Computed values

Tb5 Te4 Tl1 [#87], H at an interstitial site by r²SCAN+rVV10 (remark: 4f moments left out) -> H–host binding energy for a single guest atom -0.18 eV, relaxation volume Ω_rel of an interstitial hydrogen atom 2.7 Å³, change in the cell's net magnetic moment due to a single hydrogen interstitial 0.00 μB
Se1 Si2 [#63] by r2SCAN -> formation energy from the elements -0.20 eV per atom
Mg4NiRh [P6222], (20-21) surface, no spin by r²SCAN+rVV10 -> surface energy γ 1.38 J/m²
Y2IrO6 [P21/c] by a learned potential, on slabs that it relaxed and DFT didn't -> mean surface energy γ of the equilibrium morphology (slabs relaxed by ML force field, not by DFT) 0.947 J/m², area fraction of the dominant facet family in the Wulff shape (MLIP-relaxed slabs, no DFT relaxation) 33 %, flatness of the equilibrium crystal shape from slabs relaxed with a machine-learning potential rather than DFT 1.18, Wulff shape elongation (MLIP-relaxed slabs, no DFT relaxation) 1.04, ECS sphericity from MLFF-relaxed slabs without DFT relaxation 0.90
Ca4 Co4 O32 P8 Ra1 Sr3 [#1] by r²SCAN+U -> bulk modulus B 80 GPa
Ba1 Cu2 Se4 Sn1 [#40] by r2SCAN -> electronic contribution to the dielectric constant from r2SCAN 8.58
As1 Ho1 Pd1 (210) surface [#62] by r2SCAN (remark: 4f levels left out) -> ionisation energy 3.96 eV
Nd1 O9 Ta3 [#11] by HSE06 (remark: 4f levels left out) -> calculated minimum direct energy gap 4.98 eV